Simulation summary

compound  symmetry  system  method  remark  result
Ba2Zn3HgAl2Ge2  C2  -  PET-OMat-S (machine-learned potential)  -  heat of formation -0.35 eV/atom
monoclinic Ga2Al2PAs3  Cm  neutral As vacancy defect (site 4 of 4), cell size N_atoms = 32  GGA-PBEsol  doubtful  net spin magnetic moment per cell 0.332 μ_B; largest local spin magnetic moment μ_spin 0.038 μ_B
monoclinic ordered RuGe0.5Si0.5  P2_1  -  LAK  doubtful: it includes the strain energy of another functional's geometry  heat of formation -0.43 eV/atom
cubic intermetallic MnFeNiGa  F-43m  -  PET-OMat-S (machine-learned potential)  -  K_0 176 GPa
tetragonal intermetallic Nb4Mo  I4/m  (101)-oriented surface, 8.8 Å slab  HSE  -  WF 3.56 eV
La3LuCo2Sn5  Cm  -  r²SCAN  -  heat of formation -0.57 eV/atom
tetragonal intermetallic Cr2Pd4AgAu  I4/mmm  -  r²SCAN  -  magnetic moment per atom 0.93 μB per atom
monoclinic intermetallic FeIr2Ni8  C2/m  (110)-oriented surface, 6.8 Å slab  HISS  doubtful: the run may have ended in a false, metastable or unconverged electronic or spin state  DOS near E_F (about ±0.2 eV) 0.130 states/eV per atom; spin polarization around the Fermi energy 68.55 %; largest local spin magnetic moment μ_spin 3.347 μ_B
monoclinic Mo3S2Se4  Cm  two-dimensional (2D) nanosheet, 2-layer stack  r²SCAN  doubtful  EA 3.88 eV
monoclinic ordered Ta0.5Nb0.5P  Pc  neutral Nb vacancy defect (site 2 of 2), 32-atom supercell, referenced to the pure elements  LDA  doubtful: it includes the strain energy of another functional's geometry  E_form 4.91 eV
orthorhombic Ti3Ge (titanium germanide)  Cmcm  (010)-oriented surface, 9.1 Å slab  HSE  -  calculated band gap 0.00 eV
rhombohedral Sn4SbP2  R-3m  Bi incorporated on the Sn sublattice (6-fold site), substitution level 1/16  r²SCAN  -  a-axis lattice constant 4.129 Å; cell parameter along the c axis 36.39 Å; avg. dopant–NN distance (6 neighbors) 3.055 Å; volume change per atom 1.074 %